First-principles data

- YScO₃ (Ibca): r²SCAN net magnetization 0.00 μB/atom
- NaSr₄B₃N₆ (Im3̄m): r²SCAN net magnetization 0.00 μB/atom
- CeCo₉Ge₄ (I4/mcm): r²SCAN (remark: the magnetic order is undecided) net magnetization 0.99 μB/atom
- Sr4PI5 (C2/m): r²SCAN net magnetization 0.00 μB/atom
- zinc blende InP: r²SCAN+rVV10 net magnetization 0.00 μB/atom
- PbSnSe2 (R-3m): r²SCAN net magnetization 0.00 μB/atom
- Fe₅(PO₄)₄ (P1̄): r²SCAN+U net magnetization 0.00 μB/atom
- Bi₄As₂Se₃ (P3̄m1): optB86b-vdW net magnetization 0.00 μB/atom
- Sr4OCl6 (P63mc): r²SCAN net magnetization 0.00 μB/atom
- half-Heusler ScRhTe: r²SCAN net magnetization 0.00 μB/atom
- Fe₅Cr(PO₄)₆ (R3): r²SCAN+U net magnetization 0.06 μB/atom
- NiO(OH) (Cm): r²SCAN+U net magnetization 0.25 μB/atom